Computed values

With r2SCAN, we obtain for Fe$_5$Ni$_2$(100) (#12) (4.1 Å thick) (remark: doubtful: it includes the strain energy of another functional's geometry) a surface energy γ of 2.38 J/m^2.

Calculations on Al$_3$CuTi$_2$(010) (#8) (3.8 Å thick) with SevenNet-0 (machine-learned potential) yield a surface energy γ of 1.66 J/m^2.

With PET-OMAD-S (machine-learned potential), we obtain for the (110) surface of HfZrN2 (P4/mmm) (4.6 Å film) a surface energy γ of 1.45 J/m^2.

With PET-OMAD-S (machine-learned potential), we obtain for PbSSeSn(11-20) (#160) (6.4 Å thick) a surface energy γ of 0.53 J/m^2.

Calculations on the (11-20) surface of GaAlNAs (R3m) (5.3 Å film) with PW91 (remark: doubtful: it includes the strain energy of another functional's geometry) yield a surface energy γ of 0.38 J/m^2.

With PET-OMat-S (machine-learned potential), we obtain for GeTiW(10-10) (#189) (12.1 Å thick) a surface energy γ of 2.10 J/m^2.

Calculations on the (10-10) surface of wurtzite GaAs (P63mc) (3.4 Å film) with PBEsol yield a surface energy γ of 0.53 J/m^2. In the lab, GaAs (F-43m) shows a surface energy of 0.76 J/m² ((110) face, fracture surface energy).

With PBE, we obtain for the (100) surface of HfO2 (Pca21) (10.4 Å film) (remark: doubtful: it includes the strain energy of another functional's geometry) a surface energy γ of 1.28 J/m^2.

Calculations on epsilon-Ag$_3$Sn(100) (#59) (7.2 Å thick) with WC (remark: doubtful: it includes the strain energy of another functional's geometry) yield a surface energy γ of 0.77 J/m^2.

With MACE-MPA-0 (machine-learned potential), we obtain for a (010)-oriented surface of lautite (AsCuS) (7.7 Å thick) a surface energy γ of 0.28 J/m^2.

Calculations on nickel monosilicide(010) (#59) (6.5 Å thick) with r2SCAN (remark: doubtful: it includes the strain energy of another functional's geometry) yield a surface energy γ of 1.79 J/m^2.

Calculations on the (11-20) surface of LiCrSSe (R3m) (7.2 Å film) with PBE yield a surface energy γ of 0.75 J/m^2.

Calculations on B$_2$FeMn(010) (#26) (12.1 Å thick) with PBEsol yield a surface energy γ of 3.50 J/m^2.

Calculations on AgAlCu(100) (#12) (13.1 Å thick) with EAM (force field) yield a surface energy γ of 1.38 J/m^2.

With r2SCAN, we obtain for GeSiTi(100) (#15) (6.4 Å thick) a surface energy γ of 1.69 J/m^2.

With PBEsol, we obtain for anti-K2NiF4-type OSb$_2$Sr$_4$(100) (4.9 Å thick) a surface energy γ of 0.64 J/m^2.

Calculations on 2H-barium manganite(11-20) (#194) (5.8 Å thick) with MACE-MPA-0 (machine-learned potential) (remark: not the ground state) yield a surface energy γ of 0.85 J/m^2.

Calculations on WC-type niobium nitride(11-20) (#187) (8.9 Å thick) with r2SCAN (remark: doubtful: it includes the strain energy of another functional's geometry) yield a surface energy γ of 3.20 J/m^2.

With PBEsol, we obtain for GaRu$_3$(0001) (#194) (4.3 Å thick) a surface energy γ of 1.91 J/m^2.

Calculations on ordered Ga$_{0.75}$Al$_{0.25}$N(11-20) (#156) (6.3 Å thick) with rev-vdW-DF2 (remark: doubtful: it includes the strain energy of another functional's geometry) yield a surface energy γ of 2.07 J/m^2.

With PBE, we obtain for In$_2$S$_2$Se(100) (#5) (19.8 Å thick) a surface energy γ of 0.27 J/m^2.

Calculations on FeB-type manganese monoboride(001) (#62) (6.1 Å thick) with r2SCAN (remark: doubtful: it includes the strain energy of another functional's geometry) yield a surface energy γ of 3.45 J/m^2.

Calculations on the (100) surface of TiSiO4 (Cmmm) (6.2 Å film) with MACE-MPA-0 (machine-learned potential) yield a surface energy γ of 0.38 J/m^2.

With PBE, we obtain for the (100) surface of costibite CoSbS (Pmn21) (5.4 Å film) (remark: doubtful: it includes the strain energy of another functional's geometry) a surface energy γ of 1.10 J/m^2.